PBEsol on r2SCAN geometries gives interstitially incorporated Rh in amorphous ZrSiO4 (charge state +3, EF at midgap, averaged over the lowest-energy site of each cell) (remark: not checked against measurements; a learned potential made the glass) a solution energy relative to bulk Rh of 3.44 eV and a solution energy (atomic Rh reference) of -3.24 eV.

HISS gives interstitial H near the interface of SiO2 on relaxed Si0.25Ge0.75(001) (1.2 Å into the amorphous SiO2 from interface 2, bonded to 1 Ge at charge +1, bonded to 1 Si at charge -1, Fermi level at the VBM of Si0.25Ge0.75, against H2 molecules) (remark: one site in one model; its rebonding leaves an atom further out short of a bond; its depth differs with its charge; not checked against measurements) a formation energy for a defect charge of -1 of 1.63 eV.